NiCr2GeO6 (R3, rhombohedral)
functional: r2SCAN+U
strain at ultimate tensile strength (UTS): 17 %
ideal strength under tension parallel to c: 44.2 GPa

cubic perovskite BaMoO3 (Pm-3m, cubic)
functional: DFT-r2SCAN
strain at ultimate tensile strength (UTS): 28 %
ideal strength in ⟨100⟩ tension: 21.2 GPa

protactinium osmium boride (PaOs3B) (P-6m2, hexagonal)
functional: DFT-r2SCAN
strain at ultimate tensile strength (UTS): 12 %
ideal strength in ⟨100⟩ tension: 16.5 GPa

infinite-layer LaNiO2
functional: DFT-r2SCAN
strain at ultimate tensile strength (UTS): 48 %
ideal strength under tension parallel to c: 39.2 GPa

Fe4Rh3Ir9 (P-42m)
functional: DFT-r2SCAN
strain at ultimate tensile strength (UTS): 12 %
ideal strength in ⟨100⟩ tension: 24.0 GPa